Simulation summary

formula & symmetry & system & theory & remark & quadrupole coupling eQVzz/h of ²⁵Mg [MHz] & net spin on the atom (in its Voronoi cell) [electrons] \\
\hline
MgO & Fm-3m & Li on Mg's site, charge 0, spin 1/2, about C4v symmetry, nucleus: Mg with 6 O at 2.01 to 2.21 Å, 2.21 Å from the atom with the most spin & PBEsol on HSE06 geometries & HSE06, which gave the structure, may spread the hole too far & 1.71 & 0.003 \\